Simulation summary

According to DFT (LDA), LuCo2 in Fd-3m has a formation enthalpy of -0.34 eV/atom. According to DFT-r2SCAN, V8Cr in I4/mmm has a mass density of 6.45 g/cm3, an atomization energy per atom of 4.53 eV/atom and a Fermi-level density of states of 1.27 per eV per atom. According to evGW0, InAl2N3 in Cmc21 has a calculated band-gap energy of 4.06 eV. According to r2SCAN+U, molybdenum(III) oxide in R-3c has an αV/3 (r2SCAN+U, full QHA, 300 K) of 3.4 10⁻⁶/K and a percentage of the positive CTE contribution offset by negative-Grüneisen modes at 300 K (r2SCAN+U) of 12 %. According to DFT-r2SCAN, the (121) surface of Sr3Ni4Zn4 in Immm (no spin) has an electron work function of 3.12 eV. According to DFT-r2SCAN, a (321)-oriented Zr4Co4Si7 surface in I4/mmm (spin-paired calculation) has an electron work function of 4.25 eV. At the DFT-r2SCAN level, CaGeF6 in R-3 shows a shear modulus G of 18 GPa and a Young's modulus of 36 GPa. At the DFT-r2SCAN level, Sc7Ge2Te2 in Imm2 (no spin) shows a mass density of 4.82 g/cm3, an atomization energy per atom of 4.59 eV/atom and a Fermi-level density of states of 0.833 per eV per atom. At the DFT-HSE06 level, CsTb2Ag3Se5 in Cmcm (remark: 4f levels left out) shows a calculated band-gap energy of 2.06 eV. At the DFT-r2SCAN level, a (101)-oriented Ta2BC surface in Cmcm shows an E_surf of 2.28 J m-2. According to DFT-r2SCAN, Fe3Ge in Pm-3m has a formation enthalpy of -0.08 eV/atom. According to DFT-r2SCAN, Fe3B2 in P4/mbm has a net magnetization of 1.44 μ_B/atom.